rVV10 run on NbTaHf2S8 (space group P3m1) finished: ΔHf = -1.39 eV/atom
GGA-PBEsol run on Ca2RuSbO6 (space group C2/m) finished: ΔHf = -2.03 eV/atom
OFR2 run on AlTi5 (space group P-62m) finished: ΔHf = -0.16 eV/atom
MACE-MPA-0 (machine-learned potential) run on Cu2AuNi3Sb2 (space group Amm2) finished: ΔHf = 0.01 eV/atom
r²SCAN run on NbTa3C5 (space group Cm) finished: ΔHf = -0.25 eV/atom
PET-OMat-S (machine-learned potential) run on CoRu5Nb2 (space group Pmmm) finished: ΔHf = -0.10 eV/atom
r²SCAN run on IrTaTi2 (space group P42/mmc) finished: ΔHf = -0.61 eV/atom
r²SCAN run on Sn2Ge3Se5 (space group R-3m) finished: ΔHf = -0.23 eV/atom
MACE-MPA-0 (machine-learned potential) run on SnGaCuSe4 (space group I-4) finished: ΔHf = -0.44 eV/atom
RPA@r2SCAN run on AgLaCa (space group I4mm) (remark: doubtful: it includes the strain energy of another functional's geometry) finished: ΔHf = -0.09 eV/atom
GGA-PBEsol run on Zn4NiMnGa2 (space group P4/mmm) (remark: not the ground state) finished: ΔHf = 0.06 eV/atom
GGA-PBEsol run on W4GeC2As (space group P-6m2) finished: ΔHf = 0.10 eV/atom
r²SCAN run on V2PdAg (space group P4/mmm) finished: ΔHf = 0.15 eV/atom
OFR2 run on InAl3PSb3 (space group R3m) finished: ΔHf = -0.25 eV/atom
r²SCAN run on Nb2Ti2B3 (space group R-3m) finished: ΔHf = -0.34 eV/atom
PET-MAD-S 1.6 (machine-learned potential) run on HfBaSe3 (space group Amm2) finished: ΔHf = -1.86 eV/atom
MACE-MPA-0 (machine-learned potential) run on AgScS2 (space group P3m1) finished: ΔHf = -1.23 eV/atom
r²SCAN run on PbNiFe2 (space group P4/mmm) finished: ΔHf = 0.30 eV/atom
GGA-PBEsol run on Ag6PO5Br (space group F-43m) finished: ΔHf = -0.66 eV/atom
rVV10 run on C10H10Cl6IN2P (space group C2/m) finished: ΔHf = -0.26 eV/atom
DFT-LDA run on TlPt6Cr (space group P4/mmm) (remark: doubtful: it includes the strain energy of another functional's geometry) finished: ΔHf = -0.09 eV/atom
MS1 run on MoLa6O12 (space group R-3) finished: ΔHf = -3.34 eV/atom
PET-OMAD-S (machine-learned potential) run on GaB3P2Sb2 (space group Amm2) finished: ΔHf = 0.14 eV/atom
rev-vdW-DF2 run on CaSrSb4O8 (space group Cm) finished: ΔHf = -2.05 eV/atom
MACE-MPA-0 (machine-learned potential) run on Ru3V2Y (space group P4/mmm) finished: ΔHf = -0.27 eV/atom
BEEF-vdW run on Co2Rh3 (space group Cmmm) finished: ΔHf = 0.06 eV/atom
r²SCAN run on GaBP2 (space group R3m) finished: ΔHf = -0.24 eV/atom
PET-OMat-S (machine-learned potential) run on MoHf7 (space group I4/mmm) finished: ΔHf = 0.13 eV/atom
PBEsol+D3(BJ) run on CCl2F2 (space group Fdd2) (remark: doubtful: it includes the strain energy of another functional's geometry) finished: ΔHf = -1.09 eV/atom
DFT-LDA run on Pb3S2Te (space group P-3m1), P-3m1 site ordering, fraction of unlike pairs = 17% (remark: doubtful: it includes the strain energy of another functional's geometry) finished: ΔHf = -0.49 eV/atom
r2SCAN+D3(BJ) run on HfSn2S2Te2Se2 (space group C2/m) (remark: doubtful: it includes the strain energy of another functional's geometry) finished: ΔHf = -0.66 eV/atom
DFT-LDA run on Cu2Mg2PAs (space group P-6m2) finished: ΔHf = -0.35 eV/atom